Compound  Symmetry  Method  Remark  Formation energy per atom [eV per atom]
MoNi2Si2  P4/mbm  SOGGA11  -  -0.29
double perovskite Ba2LuSbO6  -  HSE06  doubtful: it includes the strain energy of another functional's geometry  -2.76
HgPb3S3Se  Pmmm  optB88-vdW  doubtful: it includes the strain energy of another functional's geometry  -0.51
NaAg2AlF6  Fm-3m  PBEsol  -  -2.30
MgZnCdHgSe4  I-4  PBEsol  -  -0.65
NaK3S2  P-4m2  PBEsol  -  -1.05
Ba4S3Se  Pm-3m  PBEsol  -  -2.13
ZrTiAs2  P-3m1  PBEsol  -  -0.90
Li2BaAsP  I4mm  MS-PBEl  -  -0.91
CdHg2ZnTe3S  Pm  HSE06  -  -0.41
Ga2BiSbSe8  Cmmm  r2SCAN  -  -0.07
La2Rh  R-3m  optB88-vdW  -  -0.53
TiMo6  R-3m  HSE06  -  -0.10
YGe2  I4/mmm  PET-OMAD-S (machine-learned potential)  -  -0.46
LaZn2Al2  I4/mmm  WC  -  -0.45
Sc4Pd3PtBi4  P-43m  PBEsol  -  -0.89
CdB2GeO6  R-3  RPA@r²SCAN  -  -2.17
Co2AuCu  P4/mmm  PBEsol  -  0.21
Hf2ZrSnSe4S4  C2/m  HSE06  doubtful: it includes the strain energy of another functional's geometry  -1.28
Ti3WCu2  P4/mmm  HSE06  -  0.03
Cu2InBS4  I-4  PBEsol  -  -0.45
RbCuAg2TeSe  Cm  PBEsol  -  -0.31
Au3Ga2  P-3m1  r2SCAN  -  -0.16
TiNbRu4Rh2Al4  C2/m  MACE-MPA-0 (machine-learned potential)  -  -0.76
RbSnAs  P3m1  LDA  -  -0.40
Nb4Rh4SbAs3  P-43m  PBEsol  -  -0.36
TaS  P63/mmc  HSE06  -  -0.81
Ca2Pd2Ag  Immm  SCAN+rVV10  doubtful: it includes the strain energy of another functional's geometry  -0.62
Na4BaAs2  R-3m  vdW-DF-cx  -  -0.67
LaCdSi2  P-3m1  PBEsol  -  -0.40
scheelite ZrGeO4  -  vdW-DF2  -  -2.79
MgCd2ZnO4  Cm  MACE-MPA-0 (machine-learned potential)  -  -1.64